We ran DD-PBE0 on HSE06 geometries on Zn-site Na paired with Zn-site Na in ZnO (charge -1, spin 1/2, about Cs symmetry, nucleus: Zn with 4 O at 1.93 to 2.00 Å, 4.59 Å from the atom with the most spin, mean of 2 alike) and found that its ⁶⁷Zn quadrupolar coupling constant C_Q is -8.47 MHz and its spin-up minus spin-down electron count in the atom's Voronoi cell is 0.001 electrons.
When N on O's site next to N on O's site in InGaZnO4 [P2/m] (Ga and Zn ordered in rows, charge +1, spin 1/2, on the O site with 2 Ga and 2 Zn at a mean 1.99 Å and the O site with 2 Ga and 2 Zn at a mean 1.99 Å, about C2h symmetry, nucleus: Zn with 4 O at 1.97 to 2.25 Å and 1 N at 2.29 Å, 2.29 Å from the atom with the most spin, mean of 4 alike) is calculated with DD-PBE0 on HSE06 geometries, the ⁶⁷Zn quadrupolar coupling constant C_Q is 17.2 MHz and the spin-up minus spin-down electron count in the atom's Voronoi cell is 0.023 electrons.
We ran PBEsol on HSE06 geometries on O-site N paired with Sn-site Zn in rutile SnO2 (charge +2, spin 1/2, about C1 symmetry, nucleus: Zn with 3 O at 1.86 to 1.91 Å and 1 N at 2.17 Å, part of the defect, 2.17 Å from the atom with the most spin) and found that its ⁶⁷Zn quadrupolar coupling constant C_Q is 38.0 MHz and its spin-up minus spin-down electron count in the atom's Voronoi cell is 0.041 electrons.
We ran r²SCAN on HSE06 geometries on Y-site Zn in cubic Y2O3 [Ia-3, #206] (charge -2, spin 1/2, on the Y site with 6 O at a mean 2.28 Å, about C1 symmetry, nucleus: Zn with 3 O at 2.00 to 2.07 Å, part of the defect and with the most spin) (remark: this charge is never the stable one) and found that its ⁶⁷Zn quadrupolar coupling constant C_Q is 27.0 MHz and its spin-up minus spin-down electron count in the atom's Voronoi cell is 0.338 electrons.
We ran DD-PBE0 on HSE06 geometries on N-site C paired with Al-site Zn in AlN (charge -1, spin 1/2, about C3v symmetry, nucleus: Zn with 3 N at 2.00 Å and 1 C at 2.12 Å, part of the defect, 2.12 Å from the atom with the most spin) and found that its ⁶⁷Zn quadrupolar coupling constant C_Q is 30.4 MHz and its spin-up minus spin-down electron count in the atom's Voronoi cell is 0.107 electrons.
When In-site Mg paired with In-site Zn in cubic In2O3 (charge -1, spin 1/2, on the In site with 6 O at a mean 2.18 Å and the In site with 6 O at a mean 2.19 Å, about C1 symmetry, nucleus: Zn with 5 O at 2.01 to 2.24 Å, part of the defect, 2.67 Å from the atom with the most spin) is calculated with r²SCAN on HSE06 geometries (remark: this charge is never the stable one), the ⁶⁷Zn quadrupolar coupling constant C_Q is 17.3 MHz and the spin-up minus spin-down electron count in the atom's Voronoi cell is 0.007 electrons.